DFT results

Calculations on a C atom (bonded to 3 F and C; one of 2 alike) of intact adsorbed hexafluoroacetylacetone (enol) on bare In0.5Ga0.5As(110) (coverage 0.69 per nm²) with r2SCAN ΔSCF on r2SCAN+rVV10 geometries (remark: not checked against measurements; the alloy is an ordered stand-in; less sure, as electrons probably drifted into a level that the hole pulls down) yield a core-level C 1s binding-energy shift relative to C bonded to 3 F and C in gaseous Hhfac, a mean over 2 such atoms of -2.26 eV and a final-state (screening) part of the C 1s shift (relative to C bonded to 3 F and C in gaseous Hhfac, a mean over 2 such atoms) of -1.69 eV.

With HSE06 ΔSCF on r2SCAN+rVV10 geometries, we obtain for a C atom (bonded to 3 C) of intact adsorbed Sc(MeCp)3 on α-cristobalite SiO₂(101) surface with 4.9 single silanol groups per nm² (surface coverage 0.61 nm⁻²) (remark: not checked against measurements; partly dissociated, with a bond stretched by over 18%) a core-level C 1s binding-energy shift (relative to C bonded to 3 C and Sc in gaseous Sc(MeCp)3) of -1.09 eV.

Calculations on a C atom (in a molecule with no bond to the surface; bonded to N and 2 C) of intact adsorbed aniline on Ru(0001), with a full layer of H in fcc hollows (coverage 0.99 per nm²) with RPBE ΔSCF on r2SCAN+rVV10 geometries (remark: not checked against measurements; a charge-transfer final state, so the main line may lie higher) yield a core-level C 1s binding-energy shift (relative to C bonded to N and 2 C in gaseous aniline, after adding the adsorbate-free surface's work function) of -1.14 eV.

Calculations on a C atom (in C9H15Pt; bonded to H, 2 C and Pt, and to Pt of the surface) of the adsorbed product of the step Pt(MeCp)Me3 → C9H15Pt* + H* (Pt(MeCp)Me3 dissociates at a C-H bond of the ring's methyl) on Pt(111) surface with a 1/4 ML (2×2) oxygen overlayer in fcc hollow sites (surface coverage 0.94 nm⁻²) with PBEsol ΔSCF on r2SCAN+rVV10 geometries (remark: not checked against measurements; the program warned about the relaxation's electronic state; the product may have lower forms) yield a core-level C 1s binding-energy shift (relative to C bonded to H, 2 C and Pt in gaseous Pt(MeCp)Me3, C-C 1.43 Å, C-Pt 2.33 Å, after adding the adsorbate-free surface's work function) of -0.04 eV.